First-principles data

dissociation of adsorbed SiF into adsorbed F and Si on the Ni-terminated δ-Ni₂Si(100) surface (lattice parameters b < a < c)
functional: optB88-vdW//rev-vdW-DF2
remark: not checked against measurements; the surface itself rearranges
reaction energy (each species adsorbed separately): 0.47 eV

free pair of neutral selenium and yttrium atoms, lowest-energy electronic solution found
functional: scalar-relativistic r²SCAN
highest occupied orbital energy (1.3 Å apart): -2.62 eV
highest occupied orbital energy (1.4 Å apart): -3.34 eV
highest occupied orbital energy (1.5 Å apart): -2.88 eV
highest occupied orbital energy (1.6 Å apart): -3.69 eV
highest occupied orbital energy (1.8 Å apart): -3.76 eV
highest occupied orbital energy (2 Å apart): -3.92 eV

elementary step CH₃NH₂* + * → CH₃* + NH₂* on Al-terminated Al₃Ti(110)
functional: harmonic transition-state theory on optB88-vdW//rev-vdW-DF2
remark: the same calculation in rev-vdW-DF2 missed its lab check on barriers
log10 of the forward rate constant in s⁻¹ (200 °C): -4.3
log10 of the forward rate constant in s⁻¹ (300 °C): -1.1
log10 of the forward rate constant in s⁻¹ (400 °C): 1.2
log10 of the backward rate constant in s⁻¹ (300 °C, per site at unit coverages): -8.3
log10 of the reaction probability per collision from the gas (300 °C): -8.9

one Cu atom on free-standing graphene with a divacancy rebuilt as three pentagons and three heptagons
functional: HSE06+rVV10 on r²SCAN+rVV10 geometries
remark: not checked against measurements
barrier to pass through the sheet from where it lands: 4.15 eV